Task: estimate the DFT-PBEsol result for Sc3ZrO (space group Cm).
Answer: calculated E_g 0.00 eV

Q: What does r2SCAN+rVV10 give for PbZrO4 (space group I41/a)?
A: The calculated smallest valence-to-conduction band separation at the same k-point is 2.07 eV.

Q: What does DFT-HSE06 give for LiBaSb (space group P63/mmc)?
A: The calculated smallest valence-to-conduction band separation at the same k-point is 1.46 eV and the calculated SOC-corrected band gap is 1.08 eV.

Task: estimate the HSE06+D3 result for MgGeBr4 (space group R-3m).
Answer: formation enthalpy -1.10 eV per atom